Calculated properties

[GGA-PBEsol] triclinic V₃W₃Mo in P1̄, rhenium-on-molybdenum substitution, 1-in-4 replacement: substitution energy = -0.53 eV
[LDA] PdSn in P63/mmc: density of states within about 0.2 eV of the Fermi level = 0.479 states/eV per atom, mean Fermi velocity = 8.013 10⁵ m/s
[LDA] MgLu2TiO6 in P21/c, neutral Ti vacancy, 40-atom cell, from the pure elements (remark: doubtful: it includes the strain energy of another functional's geometry): formation energy = 16.09 eV
[SG4] Au2Zn2In in P4/mbm, (100) surface, 3.9 Å film: density of states within about 0.2 eV of the Fermi level = 0.351 states/eV per atom
[HSE03+SOC] LaScPd2Ga2 in P-3m1, (10-10) surface, 7.7 Å film: work function = 3.67 eV
[HSE] rhombohedral Ba₄ZrTaRu₂O₁₂ in R3̄m: calculated band gap = 0.00 eV
[r²SCAN] cubic NaRhF₆ in Fm3̄m, (0 0 1) face, slab thickness = 8.3 Å: surface energy = 0.05 J/m²
[GGA-PBEsol] orthorhombic MnFe₈Pd₃ in Pmmm: net magnetic moment = 2.19 μB per atom